Crystal	Symmetry	System	Functional	Strain energy [meV atom⁻¹]	Mean in-plane stress σ$_∥$ (positive = tensile) [GPa]
MgCdZn$_2$Te$_4$	Cm, #8	+1.5% equibiaxial strain in (001)	DFT (LDA)	2.754	0.972